In-Zn-O in the amorphous phase (In:Zn at. ratio 1:2), O atom (bonded to 1 In and 3 Zn; 3.27 Å from the defect) at an O vacancy (charge 0; the missing O was bonded to 1 In and 2 Zn; nearest metals Zn at 1.6 Å, Zn at 1.6 Å, In at 1.9 Å, Zn at 3.3 Å and Zn at 3.4 Å) | LAK on r2SCAN geometries (remark: such values missed their lab check; a learned potential made the glass) | ¹⁷O C_Q -2.05 MHz
amorphous In-Ga-Zn oxide (In:Ga:Zn = 1:4:1), O atom (bonded to 3 Ga; to 1 In and 3 Ga without the defect; 3.03 Å from the defect) at an O vacancy (charge 0; the missing O was bonded to 3 In and 1 Ga; nearest metals Ga at 1.6 Å, In at 1.8 Å, In at 2.6 Å, In at 2.7 Å and Ga at 3.2 Å) | r2SCAN (remark: such values missed their lab check; a learned potential made the glass) | ¹⁷O C_Q 3.40 MHz | electric field gradient asymmetry parameter 0.52